Computed values

Within DFT-LDA, Ga2Mn2S5 (space group P-3m1) (ferromagnetic configuration) is found to have an average DOS within approximately ±0.4 eV of the Fermi level of 0.317 states/eV per atom, a spin polarisation in the vicinity of the Fermi level of 4.07 % and a maximum local spin moment of 3.959 μ_B. O5Sc2Sr2 (space group P4/mmm) (-2.25% (100) biaxial strain) was studied in DD-r2SCANH, where its computed band gap equals 4.62 eV.